DFT results

We ran r2SCAN meta-GGA on tetragonal SrMn2Co2Al2Ge2 (I4mm) and found that its lead of the best altermagnetic order over the best other is -3.8 meV per magnetic atom.
When triclinic NiAu2As2 (P-1) is calculated with r2SCAN+rVV10, the volume is 16.7 Å³/atom.
When orthorhombic InTa3N6 (Pbcm) is calculated with r2SCAN meta-GGA, the density is 9.81 g/cm³, the energy above competing phases is 285 meV/atom, the cohesive energy is 6.25 eV/atom and the states at Fermi level is 0.12 per eV per atom.
We ran r2SCAN meta-GGA on rhombohedral scandium sesquisulfide (R-3c) and found that its volume is 21.2 Å³/atom.